First-principles data

Chromium substituting for rhodium in orthorhombic RhSi (space group Pnma) (rich limits from the elemental reference phases or the onset of spontaneous vacancy formation, neglecting secondary compound phases) was studied in PBEsol on r2SCAN geometries (remark: not checked against measurements), where its defect formation energy of dissolved Cr, Rh-rich chemical potentials, bulk Cr reference equals 1.75 eV and its defect formation energy of dissolved Cr, Si-rich chemical potentials, bulk Cr reference equals -0.03 eV.
Within r2SCAN+rVV10 on rescaled r2SCAN geometries, an interstitial fluorine atom in hexagonal Zr (space group P6<sub>3</sub>/mmc) (lowest-energy site, F coordinated by 6 Zr, relative to gas-phase F<sub>2</sub>) (remark: not checked against measurements) is found to have a solution energy without ZPE correction of -4.34 eV and a dissolution energy with r2SCAN zero-point correction of -4.32 eV.
magnesium interstitial in amorphous Ru<sub>46</sub>W<sub>28</sub>N<sub>26</sub> (largest interstitial voids as initial sites, relaxed, arithmetic mean over sites) was studied in DFT-r2SCAN (remark: not checked against measurements; a learned potential made the glass; the glass settled further at some sites), where its solution energy relative to bulk Mg equals -0.62 eV.
Within optB86b-vdW on r2SCAN geometries, Cr on Si's site in TiSi (space group Pnma) (remark: not checked against measurements) is found to have a Cr impurity formation energy, referenced to bulk Cr and bulk Si of 2.39 eV.
Iodine trapped by the tantalum vacancy in hexagonal TaN (space group P-6m2) (I coordinated by 6 N and 8 Ta, vacancy formation energy included, I from HI releasing H<sub>2</sub>, removed Ta referenced to elemental Ta) was studied in PBEsol on rescaled r2SCAN geometries (remark: not checked against measurements), where its solution energy without ZPE correction equals 8.24 eV and its dissolution energy with r2SCAN zero-point correction equals 8.26 eV.
Re on Hf's site in HfC (space group Fm-3m) was studied in PBEsol on r2SCAN geometries (remark: not checked against measurements), where its Re impurity formation energy, referenced to bulk Re and bulk Hf equals 3.02 eV.
Cl trapped at a vacancy of Al in Ni2Al3 (space group P-3m1) (the lowest of the inequivalent Al sites, Cl next to 3 Al and 1 Ni, host Ni displaced off the lattice sites, including the vacancy's formation, Cl taken from HCl with release of H2, removed Al referred to the pure element) was studied in DFT-r2SCAN (remark: not checked against measurements), where its solution energy without ZPE correction equals 3.64 eV and its heat of solution with zero-point correction equals 3.63 eV.
lithium interstitial in amorphous TiSi (largest interstitial voids as initial sites, relaxed, arithmetic mean over sites) was studied in RPBE on r2SCAN geometries (remark: not checked against measurements; a learned potential made the glass), where its solution energy relative to bulk Li equals 0.49 eV.
an extra Rh atom in amorphous Sc2O3 (charge +1, Fermi level at mid-gap, mean over cells' lowest sites) was studied in HSE06 on r2SCAN geometries (remark: not checked against measurements; a learned potential made the glass; the glass settled further in some cells), where its solution energy relative to a free Rh atom equals -2.80 eV.
Within DFT-r2SCAN, an interstitial palladium atom in cubic ZrC (space group Fm-3m) (remark: not checked against measurements; it pushes an atom of C off its site) is found to have a solution energy of Pd relative to bulk Pd of 5.92 eV.
an excess Cd atom dissolved in porous OSG (SiCOH) at two methyl groups per three Si (q = 0, ensemble mean over amorphous models, lowest-energy site in each) was studied in DD-PBE0 on r2SCAN geometries (remark: not checked against measurements; the glass is a bond-switching model), where its solution energy relative to a free Cd atom equals 0.04 eV.
Yttrium substituting for tantalum in tetragonal Ta<sub>4</sub>N<sub>3</sub> (space group I4/mmm) (B1-derived structure with ordered vacancies, energetically preferred inequivalent site) was studied in optB86b-vdW on r2SCAN geometries (remark: not checked against measurements), where its Y impurity formation energy, referenced to bulk Y and bulk Ta equals -0.78 eV.
Within RPBE on rescaled r2SCAN geometries, interstitial P in IrO2 (space group P42/mnm) (most stable site, P next to 3 O, host Ir displaced off the lattice sites, P taken from P2 gas) (remark: not checked against measurements) is found to have a solution energy without ZPE correction of 1.33 eV and a dissolution energy with r2SCAN zero-point correction of 1.43 eV.
Iridium substituting for niobium in hexagonal NbB<sub>2</sub> (space group P6/mmm) was studied in optB86b-vdW on r2SCAN geometries (remark: not checked against measurements), where its Ir impurity formation energy, referenced to bulk Ir and bulk Nb equals 3.50 eV.
An interstitial phosphorus atom in tetragonal TiAlN<sub>2</sub> (space group I4<sub>1</sub>/amd) (ground-state site, P source: PH<sub>3</sub>, by-product: H<sub>2</sub>) was studied in RPBE on rescaled r2SCAN geometries (remark: not checked against measurements; the small cell strains the interstitial, raising its energy), where its solution energy without ZPE correction equals 7.07 eV and its dissolution energy with r2SCAN zero-point correction equals 6.93 eV.
Within DFT-r2SCAN, potassium substituting for silicon in orthorhombic TiSi<sub>2</sub> (space group Fddd) (rich limits from the elemental reference phases or the onset of spontaneous vacancy formation, neglecting secondary compound phases) (remark: not checked against measurements) is found to have a defect formation energy of dissolved K, Ti-rich chemical potentials, bulk K reference of 4.69 eV and a defect formation energy of dissolved K, Si-rich chemical potentials, bulk K reference of 5.49 eV.
Within RPBE on r2SCAN geometries, niobium substituting for titanium in hexagonal Ti<sub>5</sub>Si<sub>3</sub> (space group P6<sub>3</sub>/mcm) (lowest of the nonequivalent sites, elemental-reference or zero-vacancy-energy bounds for the rich limits, equilibrium with other compounds disregarded) (remark: not checked against measurements) is found to have a defect formation energy of dissolved Nb, Ti-rich chemical potentials, bulk Nb reference of 0.22 eV and a defect formation energy of dissolved Nb, Si-rich chemical potentials, bulk Nb reference of -0.98 eV.
Within DFT-r2SCAN, an extra Ni atom in amorphous Ta3N5 (charge +2, Fermi level at mid-gap, mean over cells' lowest sites) (remark: not checked against measurements; a learned potential made the glass) is found to have a solution energy relative to bulk Ni of -0.71 eV and a solution energy relative to a free Ni atom of -5.30 eV.
Br trapped at a vacancy of N in Ti2N (space group P42/mnm) (Br next to 6 Ti, including the vacancy's formation, Br taken from Br2 gas, removed N referred to the pure element) was studied in r2SCAN+rVV10 on rescaled r2SCAN geometries (remark: not checked against measurements), where its solution energy without ZPE correction equals 6.52 eV and its dissolution energy with r2SCAN zero-point correction equals 6.57 eV.